At the HSE06 on r2SCAN geometries level, an O atom (bonded to 3 In and 1 Ga at 1.89 to 2.28 Å) in non-crystalline InGaZnO<sub>4</sub> formed by cooling at 3 kelvin per picosecond (no defects, quench #2) (remark: such values missed their lab check; a learned potential made the glass) shows a ¹⁷O C_Q of -2.48 MHz.